a free-standing (001) film of 8 cation layers cut from tetragonal (P42/nmc) Hf0.5Zr0.5O2 (indexed on a 3.6 × 3.6 × 5.2 Å cell, Hf and Zr in alternate planes, with 2 H2O taken up on each face per 26 Å² cell) was studied in HSE06 on r2SCAN+rVV10 geometries (remark: the same calculation in r2SCAN+rVV10 missed its lab check; it may have no barrier to the lower form; only metastable), where its surface energy (mean of both faces, relative to the crystal and free H2O at 0 K) equals 0.1 J m-2 and its reaction energy per H2O taken up by the bare film (negative if exothermic) equals -0.948 eV.
Within rev-vdW-DF2, the reaction cyclo[CCCCHCHCH]* → CCHCHCHCC* on Rh(100) is found to have a C···C distance in the TS, breaking bond of 1.94 Å, an absolute value of the transition-state imaginary frequency, frozen slab of 269 cm⁻¹, a net Bader charge on the adsorbate in the activated complex of -0.65 e and a zero-point energy contribution to the forward activation barrier of -0.08 eV.
Ti on Cd's site in zinc-blende CdTe (space group F-43m) (in its lowest form at each charge) was studied in r2SCAN (remark: not checked against measurements), where its min eig(P_ij), elastic dipole tensor, q = +1, E_F − E_VBM = 0 (positive for expansion) equals -0.4 eV, its intermediate principal value of the force dipole tensor (elastic dipole, positive for dilation of the crystal) in the +1 charge state, E_F at the valence band top equals -0.4 eV and its largest principal value of the elastic dipole tensor in charge state +1 with the Fermi level at the VBM (positive for lattice expansion) equals 0.1 eV.
Within HSE06, Nb at the Hf position in monoclinic hafnium dioxide (charge 0, spin 1/2, about C1 symmetry, nucleus: Hf with 7 O at 2.05 to 2.25 Å, 3.45 Å from the atom with the most spin) is found to have a spin density integrated over the atom's Voronoi cell of 0.004 electrons and a d-orbital spin population in the atom's PAW sphere of 0.003 electrons.
Within PBEsol on HSE06 geometries, Rh at the Zn position in wurtzite zinc(II) oxide (charge 0, spin 3/2, about C3v symmetry, nucleus: Zn with 4 O at 1.96 to 1.98 Å, 3.27 Å from the atom with the most spin, mean of 6 alike) is found to have a ⁶⁷Zn electric quadrupole coupling e²qQ/h of -2.70 MHz and a spin density integrated over the atom's Voronoi cell of 0.010 electrons.
A surface Ga atom (bonded to 3 As, and to N of the adsorbate; 0.2 Å below the adsorbate-free surface's top heavy atom) beside intact adsorbed ZrCp(NMe2)3 on clean (110)-oriented GaAs surface (at a coverage of 0.74/nm²) was studied in r2SCAN ΔSCF on r2SCAN+rVV10 geometries (remark: its lab check passed, but had no case like this), where its ΔE_B(Ga 2p3/2) relative to the substrate line equals -0.21 eV, its initial-state Ga 2p3/2 chemical shift referenced to the substrate signal equals -0.45 eV and its final-state contribution to the Ga 2p3/2 core-level shift relative to the substrate peak equals 0.24 eV.
An In atom (bonded to 5 O and 1 H; to 6 O without the defect; 2.04 Å from the defect) at interstitial H (charge -1; as H on metal; nearest metals In at 1.9 Å, In at 2.0 Å, In at 2.8 Å, In at 3.0 Å and In at 3.3 Å) in non-crystalline In2O3 was studied in HSE06 on r2SCAN geometries (remark: such values missed their lab check, which had only other elements; a learned potential made the glass; usually not the lowest form at this charge), where its indium-115 quadrupolar coupling C_Q equals -224 MHz.
Within r2SCAN with HSE06 band edges, Cd at the Y position in YAG (yttrium aluminum garnet) (space group Ia-3d, cubic) (remark: a charge may not be stable; a further charge may be stable; this method missed its lab check) is found to have a maximum stable charge state of 1 e.
Within HSE06, Si at the Al position complexed with Si at the Al position in cubic aluminum arsenide (most stable configuration of each charge state) (remark: the pair may not be bound; not checked against measurements) is found to have a thermodynamic transition level ε(+2/0) relative to the valence band maximum at a hydrostatic volumetric strain of -1.5% of 1.688 eV, a thermodynamic transition level ε(+2/0) relative to the valence band maximum at a hydrostatic volumetric strain of +1.5% of 1.677 eV, a defect level (+2/0) above E_v with -2% biaxial strain in the (001) plane, in the energetically preferred orientation of 1.610 eV, a defect level (+2/0) above E_v with +2% biaxial strain in the (001) plane, in the energetically preferred orientation of 1.530 eV, a defect level E(+2/0) − E_v in the most stable orientation, uniaxially stressed along [110] to -1% strain of 1.615 eV and a defect level E(+2/0) − E_v in the most stable orientation, uniaxially stressed along [110] to +1% strain of 1.633 eV.
Within HSE06 (relaxed in HSE06), molecular O2 trapped interstitially in an amorphous In/Ga/Zn oxide, In:Ga:Zn = 1:1:2 (at a void-edge site hosting molecular O2 (S = 1) at q = 0, neither O coordinated to a metal, E_F = E_C, O2 gas reference) (remark: a learned potential made the glass; not checked against measurements, and a related check on crystals missed; without dispersion; one site in one model) is found to have a defect formation energy, q = 0 of 1.15 eV.
Within ωB97M-V/SMD//B3LYP-D4 with 12 explicit outer waters plus a DLPNO-CCSD(T) correction found without them, the aqueous equilibrium [MoO3(HPO4)]²⁻ + H3PO4 + H2O ⇌ [MoO2(HPO4)(H2PO4)(OH)(H2O)]²⁻ (ligand, in any protonation state: phosphate) (remark: not checked against measurements, and ωB97M-V/SMD's mean absolute error on binding constants is 2.5 log units) is found to have a log K value for the reaction at 25 °C of 1.8.
Within rev-vdW-DF2, an ordered monolayer of the thiol C18H38S (R-SH → RS* + H*, R = octadecyl, H* on a surface anion) on bare rutile GeO2(110) (4.2 molecules per nm², 3 per cell) (remark: this kind of calculation missed its lab check; sensitive to the slab's thickness; such tilts were far too large; not every molecule is bonded to the surface; protons moved, so the layer isn't quite the equation's product) is found to have a mean tilt angle θ of the tails relative to the surface normal of 41 degrees.
Within CCSD(T) with measured sublimation enthalpies and rev-vdW-DF2's formation energy of the solid, the reaction 5 AlH3(N(CH3)3)(g) + 2 NiCp(NO)(g) → Ni2Al3(s) + 2 AlCp(g) + 5 N(CH3)3(g) + 5/2 H2(g) + 2 NH3(g) + 2 H2O(g) is found to have a reaction enthalpy ΔH at T = 298 K of -7.32 eV.
An O atom (bonded to 1 Zn at 2.06 Å and 3 In at 2.12 to 2.18 Å; 5.3 Å from the defect's centre; 4.7 Å into the amorphous InGaZnO4 from the other interface) at an O vacancy (charge +2; 6.3 Å into the amorphous InGaZnO4 from the interface) in a stack of non-crystalline HfO2 layer over a non-crystalline InGaZnO4 underlayer was studied in HSE06 (remark: one small model of the interface; includes a wider rearrangement of the stack; atoms move off their sites), where its q_O (IAO, ground state) equals -0.93 e.
Within r2SCAN, the substitutional-interstitial V-O pair (V on the Cu site) in copper (space group Fm-3m, cubic) (4.09 Å pair in a 108-site cell, 1 host atom common to both first shells, O–Cu coordination number 6) (remark: not checked against measurements) is found to have a binding energy (positive for attraction) of 0.032 eV.
An ordered monolayer of the thiol C11H25NS (R-SH → RS* + H*, R = 11-aminoundecyl, H* on a surface anion) on unfunctionalized GaN(10-10) (coverage 2.43 molecules nm⁻², 2 per surface cell) was studied in rev-vdW-DF2 (remark: this kind of calculation missed its lab check), where its SAM thickness (uncoated surface's top atom to molecules' top atom, H atoms excluded) equals 8.5 Å.
Within r2SCAN ΔSCF on r2SCAN+rVV10 geometries, a surface Ti atom (bonded to 5 N, and to N of the adsorbate; 0.2 Å above the adsorbate-free surface's top heavy atom) beside the adsorbed product of the step Zr(NEtMe)4 → Zr(NEtMe)3* + NEtMe* on clean (100)-oriented TiN surface (at a coverage of 0.86/nm²) (remark: its lab check passed, but had no case like this; its calibration, in a metal, may not carry over; the product may have lower forms) is found to have a BE(Ti 2p3/2) relative to the Fermi edge with single-line experimental calibration of 455.25 eV.
RuCl2(CO)3 on Ru(0001) with 3.9 preadsorbed CH3 per nm² (1.02 nm² surface supercell) was studied in r2SCAN+rVV10//rev-vdW-DF2 (remark: the same calculation in rev-vdW-DF2 missed its lab check on clean surfaces; it may split as it lands; an adsorbed state may be short-lived), where its change in adsorption energy relative to the clean surface (positive = weaker binding) equals 0.52 eV.
Al–Y co-doped polar o-phase HfO2 (Pca2_1) with Al on 3.12% and Y on 3.12% of cation sites, compensated by vacancies on 1.56% of O sites (cell and ions relaxed to zero stress, single Hf30AlYO63 SQS cell) was studied in r2SCAN (remark: not checked against measurements), where its calculated bandgap energy (counting any defect levels) equals 4.3 eV.
the aqueous oxidation of the Si-Si bond of Si(OH)-Si at a corner of a ten-atom cage cut from silicon and capped with H, as on a (111) face (a cluster model of silicon) by H2SO5 (3 further explicit waters, etchant at 1 mol/L, its parts already together, multistep oxidation) was studied in LC-ωPBE-D3(BJ)/SMD//B3LYP-D4 (remark: this method missed its lab check; the change with temperature is unreliable), where its log10 k (Eyring, per bond, k in s⁻¹, 80 °C, 1 M preassociated etchant) equals -4.7 and its log10 k (Eyring, per bond, k in s⁻¹, 130 °C, 1 M preassociated etchant) equals -3.7.
Within r2SCAN+rVV10, α-Al2O3(1-102) following HF adsorption on the bare surface to θ = 8.2 nm⁻² (surface unit cell of 1.22 nm²) is found to have a mean net atomic charge (Bader) before modification, surface O that gains 1 added H neighbours of -1.70 e, a mean net atomic charge (Bader) after modification, surface O with 1 added H neighbors of -1.54 e, an initial mean bond distance to back-bonded Al neighbors, intact bonds, for surface O that takes up 1 added H of 1.845 Å and a ⟨d(O–Al)⟩ of the intact back bonds after modification for surface O bonded to 1 of the added H atoms of 1.958 Å.
Within r2SCAN+rVV10, wurtzite GaN with Cr on 25% of the cation sites (stress-free, one quasi-random Ga36Cr12N48 cell) (remark: not checked against measurements) is found to have a cell length a of 3.192 Å and a c-axis lattice constant of 5.157 Å.
Within PBEsol on rescaled r2SCAN geometries, a freestanding (01-12) thin film (t = 0.85 nm) of Al3Pt2 (space group P-3m1, trigonal) (12 atomic layers thick, [01-1-1] transport direction, T = 300 K) (remark: not checked against measurements) is found to have a ballistic Landauer conductance per width of 3.61 G₀/nm, a G_ballistic/A of 0.332 ×10¹⁵ S/m², a specific ballistic conductance (G/A) divided by its bulk value of 0.743 and a conductivity normalised by its bulk value at the same constant τ of 0.397.
polar orthorhombic HfO2 (space group 29) with cation-site Y at 12.5% and compensating O vacancies on 3.12% of the O sublattice (lattice-matched to the polar phase's (111) plane under -2% biaxial strain, own minimum-energy orientation, cation disorder from a single Hf28Y4O62 SQS) was studied in r2SCAN+rVV10 (remark: not checked against measurements), where its total energy relative to the ferroelectric orthorhombic (Pca2_1) film equals -0.2 meV per formula unit.